free pair of neutral helium and lanthanum atoms, lowest electronic state found, relative to the separated-atom limit by scalar-relativistic LDA (remark: not checked against measurements) => interaction energy (2.4 Å apart) 0.097 eV, interaction energy (2.6 Å apart) 0.078 eV, interaction energy (2.8 Å apart) 0.069 eV, interaction energy (3 Å apart) 0.056 eV, interaction energy (3.25 Å apart) 0.038 eV
free pair of neutral silicon and nickel atoms, lowest electronic state found, relative to the separated-atom limit by scalar-relativistic PBE0 (remark: not checked against measurements) => interaction energy (1.8 Å apart) -1.870 eV
free pair of neutral neon and cadmium atoms, lowest electronic state found, relative to the separated-atom limit by scalar-relativistic CCSD(T) (remark: not checked against measurements) => interaction energy (3 Å apart) 0.065 eV
free pair of neutral bromine and rhenium atoms, lowest electronic state found, relative to the separated-atom limit by scalar-relativistic Hartree-Fock (remark: not checked against measurements; lacks spin-orbit coupling, which matters here) => interaction energy (1.8 Å apart) 5.771 eV, interaction energy (2 Å apart) 0.847 eV, interaction energy (2.2 Å apart) -1.503 eV